Calculated properties

Within harmonic transition-state theory on RPBE//rev-vdW-DF2, the reaction SiH4* → SiH3* + H* on Ni-terminated δ-Ni2Si(100) (axes b < a < c) precovered with 2.9 PF3 per nm² (1.05 nm² cell) (remark: the layer rearranges into a higher form than its reference, and a lower one may exist) is found to have a base-10 logarithm of the per-site reverse rate constant in s⁻¹ at 300 °C and unit coverages of 11.0. the reaction Si3H8* → SiH3SiH2* + SiH3* on Si-terminated NbSi2(10-12) precovered with 13.7 Si per nm² (1.53 nm² cell) was studied in harmonic transition-state theory on RPBE//rev-vdW-DF2 (remark: the layer has a lower arrangement that the search missed), where its base-10 logarithm of the per-site reverse rate constant in s⁻¹ at 300 °C and unit coverages equals -7.0 and its base-10 logarithm of the reactive sticking coefficient at 300 °C equals -17.2. Within harmonic transition-state theory on rev-vdW-DF2, the reaction MoCp(CO)2(NO)* + O* → Mo(cyclo[CCHCHCHCH])(CO)2(NO)* + OH* on Mo(321) (remark: this method missed its lab check on barriers; an adsorbate's ring lies on the surface, and has nearly left its metal) is found to have a base-10 logarithm of the per-site reverse rate constant in s⁻¹ at 300 °C and unit coverages of -2.2. SiHCl3(ads) → SiCl3(ads) + H(ads) over Si-precovered (14.4 per nm²) Ru/Si-terminated RuSi(110) of the CsCl type (0.97 nm² surface supercell) was studied in harmonic transition-state theory on RPBE//rev-vdW-DF2 (remark: the surface itself rearranges), where its base-10 logarithm of the per-site reverse rate constant in s⁻¹ at 300 °C and unit coverages equals 0.1. Within harmonic transition-state theory on r²SCAN+rVV10//rev-vdW-DF2, the reaction Ru(C6H6)(chd)* → Ru(cyclo[CCHCHCHCHCH])(chd)* + H* on Ru(10-11) (chd: 1,3-cyclohexadiene) (remark: the same calculation in rev-vdW-DF2 missed its lab check on barriers; an adsorbate's ring lies on the surface, and has nearly left its metal) is found to have a base-10 logarithm of the per-site reverse rate constant in s⁻¹ at 300 °C and unit coverages of -20.7. the reaction Rh(C2H4)2(Cp)* + H* → Rh(C2H4)2* + CpH* on Rh(100) was studied in harmonic transition-state theory on rev-vdW-DF2 (remark: this method missed its lab check on barriers; the path may rise further; the barrier may be far too high, as the path may not begin at the reactant's lowest pose; only an estimate, as no saddle converged), where its base-10 logarithm of the per-site reverse rate constant in s⁻¹ at 300 °C and unit coverages equals 0.5. Within harmonic transition-state theory on RPBE//rev-vdW-DF2, SiCl2I* → SiClI* + Cl* on C49 TiSi2(021) (Si-terminated, a < c < b setting) (remark: the surface itself rearranges; further bonds break past the saddle) is found to have a base-10 logarithm of the per-site reverse rate constant in s⁻¹ at 300 °C and unit coverages of 4.2. the Al(CH3)2Cl + Ti(CH3)Cl3 → Al(CH3)2Cl2 + Ti(CH3)Cl2 reaction with all species adsorbed on Al-terminated Al3Ti(110) was studied in harmonic transition-state theory on RPBE//rev-vdW-DF2 (remark: further bonds break past the saddle), where its base-10 logarithm of the per-site reverse rate constant in s⁻¹ at 300 °C and unit coverages equals 2.8.